Calculations on Pt7In3 (space group C2/m) (+1.6% uniaxial strain along [010]) with AM05 yield an average DOS within approximately ±0.2 eV of the Fermi level of 0.558 states/eV per atom.

With DFT (PBEsol), we obtain for Pt2Ni3B2 (platinum nickel boride) (space group C2/m) (pressure: 3 GPa) an average DOS within approximately ±0.2 eV of the Fermi level of 0.488 states/eV per atom.

With r2SCAN meta-GGA, we obtain for Zr3GaN (space group Cmcm) (+2% uniaxial strain along [001], other dimensions held) an average DOS within approximately ±0.2 eV of the Fermi level of 0.521 states/eV per atom, an E_strain of 5.759 meV per atom and a stress along the uniaxial loading direction (positive for tension) of 5.324 GPa.

Calculations on the Nb-Fe compound NbFe2 (space group Fd-3m) (ferromagnetic configuration) with LAK yield an average DOS within approximately ±0.2 eV of the Fermi level of 0.838 states/eV per atom, a DOS spin polarization near EF of 46.05 % and a maximum atom-resolved spin moment of 2.406 μ_B.

With DFT-LDA, we obtain for Ba2Au5BiSb2 (barium gold bismuth antimonide) (space group P-4m2) an average DOS within approximately ±0.2 eV of the Fermi level of 0.418 states/eV per atom.

With SG4, we obtain for the Mo-Pt compound Mo3Pt5 (space group Pmm2) (uniaxial ε_[100] = +3.6%, ε⊥ = 0) an average DOS within approximately ±0.2 eV of the Fermi level of 0.865 states/eV per atom.

Calculations on the Sr-Hg-In-Bi compound SrHg2InBi (space group C2/m) (biaxial ε∥ = +1%, (010) plane) with LAK (remark: doubtful) yield an average DOS within approximately ±0.2 eV of the Fermi level of 0.199 states/eV per atom.

Calculations on YFeGe2 (space group Cmcm) with r2SCAN meta-GGA yield an average DOS within approximately ±0.2 eV of the Fermi level of 0.861 states/eV per atom.

Calculations on Pd2BiTe (space group P-6m2) (+2.4% uniaxial strain along [1-100], other dimensions held) with DFT (PBEsol) yield an average DOS within approximately ±0.2 eV of the Fermi level of 0.530 states/eV per atom, an avg. Fermi velocity vF of 5.718 10⁵ m/s, an E_strain of 5.269 meV per atom and a stress along the uniaxial loading direction (positive for tension) of 3.171 GPa.

Calculations on NiPd2CuSn4 (space group C2/m) (+1.2% uniaxial strain along [001]) with r2SCAN meta-GGA yield an average DOS within approximately ±0.2 eV of the Fermi level of 0.448 states/eV per atom, an E_strain of 0.565 meV per atom and a stress along the uniaxial loading direction (positive for tension) of 0.768 GPa.

With r2SCAN meta-GGA, we obtain for the Pd-Ni-Bi compound Pd6NiBi (space group P4/mmm) (uniaxial strain ∥ [001]: -2%) an average DOS within approximately ±0.2 eV of the Fermi level of 0.988 states/eV per atom, a DOS spin polarization near EF of -47.25 % and a maximum atom-resolved spin moment of 1.151 μ_B.

Calculations on mercuric telluride (space group P63/mmc) (pressure: 1 GPa) with HISS (remark: doubtful: it relaxed to a cell whose proportions differ from the given one's by over 8%) yield an average DOS within approximately ±0.2 eV of the Fermi level of 0.115 states/eV per atom.

With DFT-LDA, we obtain for Ag4SbBi (space group F-43m) an average DOS within approximately ±0.2 eV of the Fermi level of 0.343 states/eV per atom.

Calculations on ZrVNi2Si4 (space group P4mm) with HSE12 yield an average DOS within approximately ±0.2 eV of the Fermi level of 0.192 states/eV per atom, a DOS spin polarization near EF of -3.17 % and a maximum atom-resolved spin moment of 0.507 μ_B.

Calculations on the V-Fe compound VFe (space group P4/nmm) with LDA+SOC yield an average DOS within approximately ±0.2 eV of the Fermi level of 0.723 states/eV per atom, a maximum atom-resolved spin moment of 1.776 μ_B and a maximum on-site orbital magnetic moment (absolute value) of 0.040 μ_B. Experimentally, VFe (Pm-3m) has an ordered moment of 0.91 μB (for Fe, ordered alloy, average Fe moment).

With HSE06 hybrid DFT, we obtain for Zr3Ti3Ga2 (space group P-6m2) (remark: doubtful: the average over energy may be far from the value at the Fermi level itself, and can even change the other way) an average DOS within approximately ±0.2 eV of the Fermi level of 0.331 states/eV per atom.